Calculations on Ge-site Sn (Sn_Ge) in KGeH3 (Pm) (substituted fraction x = 1/6) with PBEsol yield a substitution energy of 0.4 eV.
With HSE06, we obtain for Sn-site Ti (Ti_Sn) in ilmenite-type CaSnO3 (substituted fraction x = 1/8) a substitution energy of -4.4 eV.
With GAM, we obtain for vanadium-site Nb (Nb_V) in A15 V3Co (substituted fraction x = 1/24) (remark: doubtful: it includes the strain energy of another functional's geometry) a substitution energy of 0.5 eV.
Calculations on W-site Mo (Mo_W) in TiW2NbSe8 (P-6m2) (substituted fraction x = 1/8) with OFR2 (remark: doubtful: it includes the strain energy of another functional's geometry) yield a substitution energy of -0.4 eV.